First-principles data

GAM predicts that neutral Vac_{In} in SnIn2Mg9 in P4/mmm, no. 123 (24-atom cell, chemical potentials of the pure elements) has a formation energy E_f of 2.1 eV.
r2SCAN predicts that TaIr2Co in Ama2 has a lattice parameter along the a axis of 4.371 Å, a cell parameter along the b axis of 9.438 Å, a cell parameter along the c axis of 5.405 Å, a crystal density of 18.60 g/cm^3, a mean distance to the closest neighbouring atom of 2.615 Å and a mean interatomic distance between tantalum and its 12 nearest neighbouring atoms of 2.714 Å.